According to r²SCAN+rVV10, Ag2 Ba1 O2 (P-3m1) has a crystal density of 7.55 g/cm³, an E_hull (compound itself excluded from the hull) of 310 meV per atom and an E_coh per atom of 3.88 eV/atom.
At the r2SCAN level, Al1 Li2 Pd1 (F-43m) shows a crystal density of 4.38 g/cm³, an E_hull (compound itself excluded from the hull) of 2 meV per atom, an E_coh per atom of 3.23 eV/atom and a density of states at the Fermi energy of 0.35 per eV per atom.
According to r2SCAN, PdH (R-3m) has a crystal density of 9.49 g/cm³, an E_hull (compound itself excluded from the hull) of 47 meV per atom, an E_coh per atom of 3.28 eV/atom and a density of states at the Fermi energy of 0.28 per eV per atom. As measured, PdH (Fm-3m) has a cohesive energy of 3.29 eV per atom.
At the r²SCAN+rVV10 level, TeO2 (P212121) shows a crystal density of 6.08 g/cm³, an E_hull (compound itself excluded from the hull) of -65 meV per atom and an E_coh per atom of 3.85 eV/atom. In experiments on TeO2 (P41212), the cohesive energy is 3.57 eV per atom (heats of formation). In experiments on TeO2 (paratellurite, P41212), the density is 5.9 g/cm³ (single crystal, 293 K).
At the r2SCAN level, Ag2 Lu5 Pd4 Y2 (I4/mmm) shows a crystal density of 9.89 g/cm³, an E_hull (compound itself excluded from the hull) of 24 meV per atom, an E_coh per atom of 4.65 eV/atom and a density of states at the Fermi energy of 0.59 per eV per atom.
At the r2SCAN level, MoSi2-type Ti2Zn (I4/mmm) shows a crystal density of 5.55 g/cm³, an E_hull (compound itself excluded from the hull) of -5 meV per atom, an E_coh per atom of 3.79 eV/atom and a density of states at the Fermi energy of 0.90 per eV per atom.
At the r2SCAN level, Br1 Cs1 F1 (I4/mmm) shows a crystal density of 4.16 g/cm³, an E_hull (compound itself excluded from the hull) of -18 meV per atom and an E_coh per atom of 2.93 eV/atom.
At the r2SCAN level, Na3 Sb1 Tl5 (P6_3/mcm) shows a crystal density of 7.97 g/cm³, an E_hull (compound itself excluded from the hull) of 118 meV per atom, an E_coh per atom of 1.94 eV/atom and a density of states at the Fermi energy of 0.36 per eV per atom.
According to r2SCAN, CaMgTl (P-62m) has a crystal density of 5.46 g/cm³, an E_hull (compound itself excluded from the hull) of 9 meV per atom, an E_coh per atom of 2.33 eV/atom and a density of states at the Fermi energy of 0.54 per eV per atom.
According to PBEsol, Sc1 Se2 Y1 (P-3m1) has a crystal density of 5.60 g/cm³ and a density of states at the Fermi energy of 0.68 per eV per atom.
At the r²SCAN+rVV10 level, Eu1 Te2 (I4/mmm) shows a crystal density of 7.25 g/cm³, an E_hull (compound itself excluded from the hull) of 12 meV per atom, an E_coh per atom of 3.80 eV/atom and a density of states at the Fermi energy of 0.97 per eV per atom.
According to r2SCAN, cubic BaMoO3 has a crystal density of 7.01 g/cm³, an E_hull (compound itself excluded from the hull) of -33 meV per atom, an E_coh per atom of 5.88 eV/atom and a density of states at the Fermi energy of 0.31 per eV per atom. Experimentally, it has a density of 7.079 g/cm³ (perovskite type, X-ray cell volume).
According to r2SCAN, Bi1 O3 Rh1 (Cmcm) has a crystal density of 9.81 g/cm³ and an E_coh per atom of 4.35 eV/atom.
According to r2SCAN, ordered Mg0.125Cd0.875O (P3m1) has a crystal density of 6.23 g/cm³, an E_hull (compound itself excluded from the hull) of 89 meV per atom and an E_coh per atom of 3.38 eV/atom.
At the r²SCAN+rVV10 level, KGeP (P63mc) shows a crystal density of 3.19 g/cm³ and an E_coh per atom of 3.24 eV/atom.
At the r2SCAN level, ordered PdCd0.5Zn0.5 (Cmmm) shows a crystal density of 10.45 g/cm³, an E_coh per atom of 3.16 eV/atom and a density of states at the Fermi energy of 0.208 per eV per atom.